Task: estimate the HLE17 result for Rb3MnH6 [Fm-3m].
Answer: magnetization M 0.4 μB/atom

Q: What does PBEsol+SOC give for tetragonal Al4 Co5 Cu1 [P4/mmm, No. 123] (under an applied pressure of 5 GPa)?
A: The magnetization M is 0.1 μB/atom.

Q: What does DFT (r2SCAN) give for BaLaFe2O5 [P4/mmm]?
A: The magnetization M is 1.0 μB/atom.

Q: What does HSEsol give for AlB2-type CrB2?
A: The magnetization M is 0.7 μB/atom.

Q: What does DFT (LDA) give for tetragonal Co1 V1 [P4/nmm, No. 129]?
A: The magnetization M is 0.4 μB/atom.

Q: What does DFT (r2SCAN) give for rhombohedral Ca1 O6 Ru1 Sb2 [R3, No. 146] (uniaxially strained by -4.5% along [0001])?
A: The magnetization M is 0.2 μB/atom.

Task: estimate the DFT-PBEsol result for cubic Co1 Cr1 Mn2 [Fm-3m, No. 225] (biaxial ε_∥ = +1.6%, (110) plane) (remark: doubtful).
Answer: magnetization M 1.2 μB/atom

Q: What does DFT-PBEsol give for FeCoPt4 [P21/m]?
A: The magnetization M is 1.0 μB/atom.

Q: What does DFT (r2SCAN) give for orthorhombic Ag2 Ba1 Cu2 Eu1 Ge4 [C222, No. 21] (+2% axial strain along [001] at fixed cross-section)?
A: The magnetization M is 0.7 μB/atom.

Task: estimate the LAK result for orthorhombic Co7 Pt1 [Fmm2, No. 42].
Answer: magnetization M 1.7 μB/atom

Q: What does DFT (r2SCAN) give for monoclinic C16H24I4CuN2 [C2, No. 5]?
A: The magnetization M is 0.0 μB/atom.

Task: estimate the hybrid DFT (HSE06) result for tetragonal Gd2 O2 Sc1 [I4/mmm, No. 139].
Answer: magnetization M 3.2 μB/atom

Task: estimate the hybrid DFT (HSE06) result for RbCuScF6 [P312].
Answer: magnetization M 0.1 μB/atom

Q: What does MGGAC give for monoclinic H2 O3 V1 [C2/c, No. 15] (collinear AFM, moments changing sign from one (001) plane to the next)?
A: The magnetization M is 0.0 μB/atom.

Q: What does DFT-PBEsol give for cubic Ni1 P1 V6 [Pm-3, No. 200]?
A: The magnetization M is 0.1 μB/atom.

Q: What does DFT (r2SCAN) give for trigonal Co1 O6 Pd1 Sr1 [P312, No. 149]?
A: The magnetization M is 0.3 μB/atom.

Task: estimate the DFT-PBEsol result for cubic Ag1 Al1 Pt1 Ru1 [F-43m, No. 216].
Answer: magnetization M 0.2 μB/atom

Task: estimate the optPBE-vdW result for tetragonal Au9 Mn1 Ta2 [P4/mmm, No. 123].
Answer: magnetization M 0.4 μB/atom

Task: estimate the r²SCAN+D3(BJ) result for rhombohedral Hf1 Mo1 Se6 Zr1 [R3, No. 146].
Answer: magnetization M 0.2 μB/atom

Q: What does BEEF-vdW give for PtFe6Ni7 [P4/mmm]?
A: The magnetization M is 1.4 μB/atom.

Q: What does AM05 give for monoclinic Ca1 Cr2 S4 [P2/m, No. 10] (FM configuration)?
A: The magnetization M is 0.9 μB/atom.

Q: What does DFT (r2SCAN) give for tetragonal Ca1 Co1 Fe1 Ge1 Si1 [P4mm, No. 99]?
A: The magnetization M is 0.4 μB/atom.

Q: What does DFT (r2SCAN) give for monoclinic I3 Ru1 [C2/m, No. 12]?
A: The magnetization M is 0.2 μB/atom.

Task: estimate the vdW-DF-C09 result for α-Mn2O3 [Ia-3, No. 206].
Answer: magnetization M 1.6 μB/atom

Q: What does DFT (r2SCAN) give for orthorhombic Fe1 Ge3 Mn2 [Cmmm, No. 65]?
A: The magnetization M is 1.0 μB/atom.

Task: estimate the SOGGA result for tetragonal Ni8 Zn1 [I4/mmm, No. 139] (+2% axial strain along [110] at fixed cross-section).
Answer: magnetization M 0.4 μB/atom

Task: estimate the DFT-PBEsol result for tetragonal Co1 N2 Ti2 [I4/mmm, No. 139] (keeping the Hf2CoN2 lattice) (remark: doubtful).
Answer: magnetization M 0.1 μB/atom

Task: estimate the hybrid DFT (HSE06) result for triclinic Ba6 C8 Co1 Fe1 [P-1, No. 2].
Answer: magnetization M 0.1 μB/atom

Q: What does DFT (r2SCAN) give for tetragonal Mn2 Ni3 [I4/mmm, No. 139] (remark: not the ground state)?
A: The magnetization M is 2.0 μB/atom.

Q: What does vdW-DF2 give for rhombohedral Cu1 F6 Sb1 [R-3, No. 148]?
A: The magnetization M is 0.0 μB/atom.

Q: What does SOGGA give for trigonal Mn1 O2 S1 Se1 Sr2 Zn1 [P3m1, No. 156]?
A: The magnetization M is 0.6 μB/atom.

Task: estimate the r²SCAN+rVV10 result for orthorhombic Ag5 Mn1 [Cmmm, No. 65].
Answer: magnetization M 0.7 μB/atom